1. NH<sub>2</sub>/NH-terminated a-Si<sub>3</sub>N<sub>4</sub> (4.3 NH<sub>2</sub> nm⁻², 4.3 NH nm⁻²), etch step (*N)2SiF2 + HCl(g) → (*N)SiClF2 + *NH (HCl breaking the Si-N back bond; once the site has reacted with 1 HF), Si center, neighbors before reaction F (1.59 Å), F (1.60 Å), N (1.71 Å) and N (1.73 Å), scission of the 1.71 Å bond, 1.16 nm² cell: r²SCAN+rVV10 (remark: this method missed its lab check on barriers; a higher saddle may lie on the way; its edge-sharing tetrahedra may be unusually reactive; one patch of a glass that a learned potential made; one site of one small amorphous model; the saddle covers only a later part of the step; the saddle may be that of another motion; the surface is metastable, as it has a lower form) transition-state energy (relative to the separated reactants) 0.52 eV
2. Si<sub>2</sub>N<sub>2</sub>O in the amorphous state, reaction Si-N + HCl → Si-Cl + H-N of one molecule with one Si-N bond, attack at Si bearing 1 O and 3 N, on one 1.87 Å bond picked for its low-lying product, the leaving N shared by 3 Si at 89° and 153° to the bond: r²SCAN on r²SCAN+rVV10 geometries (remark: barely checked against measurements; a learned potential made the glass; probably about 0.2 eV too low, to judge by coupled cluster on molecules) transition-state energy (relative to the free gas and the empty glass) 1.91 eV, activation barrier (from the molecule's lowest state beside the bond) 1.41 eV
3. GeS<sub>2</sub> in the amorphous state, reaction S-S + HCl → S-Cl + H-S of one molecule with one S-S bond, at one 2.06 Å bond picked for a low product, with the attacked S bonded to 1 S and 1 Ge, and the leaving S to 1 S and 1 Ge at an angle of 114° to the bond: rev-vdW-DF2 on r²SCAN+rVV10 geometries (remark: barely checked against measurements; a learned potential made the glass; probably about 0.2 eV too low, to judge by coupled cluster on molecules) transition-state energy (relative to the free gas and the empty glass) 1.41 eV, activation barrier (from the molecule's lowest state beside the bond) 1.88 eV
4. As<sub>2</sub>Se<sub>3</sub> in the amorphous state, reaction As-Se + NH3 → As-NH2 + H-Se of one molecule with one As-Se bond, mean from a sample of 3 typical bonds: r²SCAN+rVV10 (remark: barely checked against measurements; a learned potential made the glass; probably about 0.2 eV too low, to judge by coupled cluster on molecules; at some sites the attacked bond doesn't fully break; a higher saddle may lie on the way; at some sites a higher saddle may lie on the way) transition-state energy (relative to the free gas and the empty glass) 1.37 eV
5. In<sub>2</sub>O<sub>3</sub> in the amorphous state, reaction In-O + NH3 → In-NH2 + H-O of one molecule with one In-O bond, lowest value found among bonds of this type: r²SCAN on r²SCAN+rVV10 geometries (remark: barely checked against measurements; a learned potential made the glass; probably about 0.2 eV too low, to judge by coupled cluster on molecules; the search is unsure in glasses with a metal) transition-state energy (relative to the free gas and the empty glass) 1.03 eV
6. mono-Br-terminated Si(100)-(2×1) (one Br bonded to each dimer atom), etch step (*Si)2(*SiBr)SiBr + Cl(g) → (*Si)2SiBrCl + *SiBr• (Cl• breaking the Si-Si dimer bond), 1.18 nm² slab cell: rev-vdW-DF2//r²SCAN+rVV10 (remark: r2SCAN+rVV10 missed its lab check on barriers; a barrierless path may exist; semilocal DFT tends to lower or remove radicals' barriers; without the halogen atom's spin-orbit coupling) transition-state energy (relative to the separated reactants) -0.30 eV
7. TiSi<sub>2</sub>O<sub>6</sub> in the amorphous state, reaction Ti-O + NH3 → Ti-NH2 + H-O of one molecule with one Ti-O bond, for one representative 1.93 Å Ti–O bond, attacked Ti coordinated by 5 O, leaving O by 3 Ti, at 92° and 128° to the breaking bond: r²SCAN on r²SCAN+rVV10 geometries (remark: barely checked against measurements; a learned potential made the glass; other bonds change too; probably about 0.2 eV too low, to judge by coupled cluster on molecules; the search is unsure in glasses with a metal) transition-state energy (relative to the free gas and the empty glass) 1.22 eV
8. fluorosilicate glass (SiOF) with 7% F (modelled as Si36F8O68), reaction Si-F + H2S → Si-SH + HF of one molecule with one Si-F bond, lowest found in a search over such bonds: rev-vdW-DF2 on r²SCAN+rVV10 geometries (remark: barely checked against measurements; the glass is a bond-switching model; probably about 0.2 eV too low, to judge by coupled cluster on molecules) transition-state energy (relative to the free gas and the empty glass) 1.29 eV
9. MgAl<sub>2</sub>O<sub>4</sub> in the amorphous state, reaction Mg-O + HF → Mg-F + H-O of one molecule with one Mg-O bond, at one 2.01 Å bond chosen for a low-lying TS, where the attacked Mg has 5 O neighbors and the leaving O has 2 Al and 1 Mg, at 98° and 151° to the bond: r²SCAN on r²SCAN+rVV10 geometries (remark: barely checked against measurements; a learned potential made the glass; probably about 0.2 eV too low, to judge by coupled cluster on molecules; the search is unsure in glasses with a metal; the attacked bond doesn't fully break) transition-state energy (relative to the free gas and the empty glass) -0.31 eV
10. GeSe in the amorphous state, reaction Ge-Se + NH3 → Ge-NH2 + H-Se of one molecule with one Ge-Se bond, lowest value found among bonds of this type: r²SCAN+rVV10 (remark: barely checked against measurements; a learned potential made the glass; probably about 0.2 eV too low, to judge by coupled cluster on molecules) transition-state energy (relative to the free gas and the empty glass) 1.04 eV
11. amorphous SiBCN with 8% H (modelled as Si28B24N54C8H10), reaction B-N + CH3OH → B-OCH3 + H-N of one molecule with one B-N bond, mean over 3 typical bonds: r²SCAN+rVV10 (remark: barely checked against measurements; the glass is a bond-switching model; this glass's gap and easiest reactions may be those of defects; probably about 0.2 eV too low, to judge by coupled cluster on molecules; many such bonds gave no path; at some sites the attacked bond doesn't fully break; at some sites the H passes by way of another atom) transition-state energy (relative to the free gas and the empty glass) 1.35 eV, activation barrier (from the molecule's lowest state beside the bond) 2.12 eV
12. Ge(111) with one H on each top Ge atom, etch step (*Ge)GeCl3 + Cl(g) → *Ge• + GeCl4(g) (Cl• breaking the last Ge-Ge back bond), 1.25 nm² slab cell: r²SCAN+rVV10 (remark: this method missed its lab check on barriers; a barrierless path may exist; any barrier to the etchant's arrival is left out; its electronic state is in doubt; semilocal DFT tends to lower or remove radicals' barriers; the saddle covers only a later part of the step; without the halogen atom's spin-orbit coupling) transition-state energy (relative to the separated reactants) -1.16 eV
13. low-cristobalite SiO<sub>2</sub>(101) with 4.9 F per nm², etch step (*O)SiF3 + Cl(g) → *O• + SiClF3(g) (Cl• breaking the last Si-O back bond, from the Si side; once the site has reacted with 2 HF), 1.63 nm² slab cell: r²SCAN+rVV10 (remark: this method missed its lab check on barriers; semilocal DFT tends to lower or remove radicals' barriers; without the halogen atom's spin-orbit coupling) transition-state energy (relative to the separated reactants) 1.12 eV
14. HfSiO<sub>4</sub> in the amorphous state, reaction Hf-O + H2S → Hf-SH + H-O of one molecule with one Hf-O bond, attack at Hf in 6-fold O coordination, leaving O attached to 1 Si and 1 Hf with a bond angle of 164°, at one 2 Å bond selected for a low-energy TS: r²SCAN on r²SCAN+rVV10 geometries (remark: barely checked against measurements; a learned potential made the glass; other bonds change too; probably about 0.2 eV too low, to judge by coupled cluster on molecules; the search is unsure in glasses with a metal; the attacked bond doesn't fully break; a higher saddle may lie on the way) transition-state energy (relative to the free gas and the empty glass) 0.06 eV, activation barrier (from the molecule's lowest state beside the bond) 0.72 eV
15. otherwise hydrogen-terminated diamond(111), reaction SiH2(g) → SiH2* (addition to dangling bonds; the Si atom bridges the two sites) at two neighbouring top atoms (bare C and bare C), in-plane supercell area 0.88 nm²: RPBE//r²SCAN+rVV10 (remark: r2SCAN+rVV10 missed its lab check on barriers; a lower path may exist; a spin crossing wasn't calculated; a structure isn't fully relaxed; its electronic state is in doubt) transition-state energy (relative to the separated reactants) -2.01 eV
16. amorphous SrTiO3, reaction Ti-O + H2 → Ti-H + H-O of one molecule with one Ti-O bond, at one 1.79 Å bond picked for a low transition state, with the attacked Ti bonded to 5 O, and the leaving O to 1 Ti and 3 Sr at angles of 108°, 119° and 131° to the bond: r²SCAN+rVV10 (remark: barely checked against measurements; a learned potential made the glass; other bonds change too; probably about 0.2 eV too low, to judge by coupled cluster on molecules; the search is unsure in glasses with a metal; reducing the cations instead may be far more favourable; the attacked bond doesn't fully break) transition-state energy (relative to the free gas and the empty glass) 0.76 eV
17. porous carbon-doped oxide (SiCOH) with a methyl-to-silicon ratio of 2:3 (Si<sub>27</sub>C<sub>18</sub>O<sub>45</sub>H<sub>54</sub> supercell), reaction Si-CH3 + H2S → Si-SH + CH4 of one molecule with one Si-CH3 bond, mean from a sample of 3 typical bonds: rev-vdW-DF2 on r²SCAN+rVV10 geometries (remark: barely checked against measurements; the glass is a bond-switching model; probably about 0.2 eV too low, to judge by coupled cluster on molecules) transition-state energy (relative to the free gas and the empty glass) 2.19 eV, activation barrier (from the molecule's lowest state beside the bond) 2.52 eV
18. hydrogenated amorphous silicon carbide (SiC:H) with 42% H (modelled as Si40C44H60), reaction Si-C + HCl → Si-Cl + H-C of one molecule with one Si-C bond, at one 1.89 Å bond picked for a low product, with the attacked Si bonded to 4 C, and the leaving C to 1 H and 3 Si at angles of 84°, 113° and 116° to the bond: PBE0-D3(BJ) on r²SCAN+rVV10 geometries (remark: barely checked against measurements; the glass is a bond-switching model; probably about 0.2 eV too low, to judge by coupled cluster on molecules) transition-state energy (relative to the free gas and the empty glass) 1.52 eV, activation barrier (from the molecule's lowest state beside the bond) 1.53 eV
19. fluorinated bixbyite Y2O3(111), with 3.1 F per nm², ligand transfer F* + TiCl4 → Cl* + TiFCl3, which hands Cl to a top Y atom (originally bonded to 3 O and 3 F), 1.94 nm² cell: HSE06-D3(BJ)//r²SCAN+rVV10 (remark: r2SCAN+rVV10 missed its lab check on barriers; the products lie above the transition state; the saddle covers only part of the step) transition-state energy (relative to the separated reactants) -1.79 eV
20. hydroxylated α-Al<sub>2</sub>O<sub>3</sub>(0001) surface bearing 15.3 bridging OH per nm², reaction O-H* + NbF5 → O-NbF4* + HF (first ligand exchange), A<sub>cell</sub> = 1.37 nm²: rev-vdW-DF2//r²SCAN+rVV10 (remark: r2SCAN+rVV10 missed its lab check on barriers) transition-state energy (relative to the separated reactants) -0.93 eV, reverse barrier (from the adsorbed products) 1.02 eV, overall barrier (largest rise from any state to a later one, desorption included) 0.79 eV
21. amorphous hydrogenated silicon carbonitride (a-SiCN:H) containing 21 at.% hydrogen (Si<sub>46</sub>N<sub>32</sub>C<sub>26</sub>H<sub>28</sub> model), reaction Si-H + HBr → Si-Br + H2 of one molecule with one Si-H bond, for a single site chosen for its low-energy transition state, bond length 1.49 Å, the Si under attack bound to 1 H and 3 C and the departing H to 1 Si: PBE0-D3(BJ) on r²SCAN+rVV10 geometries (remark: barely checked against measurements; the glass is a bond-switching model; this glass's gap and easiest reactions may be those of defects; probably about 0.2 eV too low, to judge by coupled cluster on molecules) transition-state energy (relative to the free gas and the empty glass) 0.52 eV, activation barrier (from the molecule's lowest state beside the bond) 0.81 eV
22. Si<sub>52</sub>N<sub>56</sub>H<sub>16</sub> model of Si-rich a-SiN:H with 13% hydrogen content, reaction Si-Si + HCl → Si-Cl + H-Si of one molecule with one Si-Si bond, attack on Si bonded to 3 N and 1 Si at one representative 2.44 Å bond, displacing Si bonded to 3 N and 1 Si at 90°, 114° and 119° to the breaking bond: r²SCAN+rVV10 (remark: barely checked against measurements; the glass is a bond-switching model; probably about 0.2 eV too low, to judge by coupled cluster on molecules) transition-state energy (relative to the free gas and the empty glass) 3.89 eV, activation barrier (from the molecule's lowest state beside the bond) 0.06 eV
23. ZnSnO<sub>3</sub> in the amorphous state, reaction Zn-O + H2 → Zn-H + H-O of one molecule with one Zn-O bond, single typical site, bond length 2.06 Å, first shell of target Zn: 5 O, of leaving O: 2 Sn and 2 Zn, angles to the bond at O: 104°, 109°, 110°: r²SCAN+rVV10 (remark: barely checked against measurements; a learned potential made the glass; probably about 0.2 eV too low, to judge by coupled cluster on molecules; the search is unsure in glasses with a metal; reducing the cations instead may be far more favourable; the attacked bond doesn't fully break; a higher saddle may lie on the way) transition-state energy (relative to the free gas and the empty glass) 1.61 eV, activation barrier (from the molecule's lowest state beside the bond) 0.83 eV
24. GeSe<sub>2</sub> in the amorphous state, reaction Ge-Se + H2S → Ge-SH + H-Se of one molecule with one Ge-Se bond, single typical site: bond length 2.39 Å, Ge under attack with 4 Se neighbors, departing Se with 2 Ge neighbors and a bond angle of 80°: PBE0-D3(BJ) on r²SCAN+rVV10 geometries (remark: barely checked against measurements; a learned potential made the glass; probably about 0.2 eV too low, to judge by coupled cluster on molecules) transition-state energy (relative to the free gas and the empty glass) 1.17 eV, activation barrier (from the molecule's lowest state beside the bond) 0.97 eV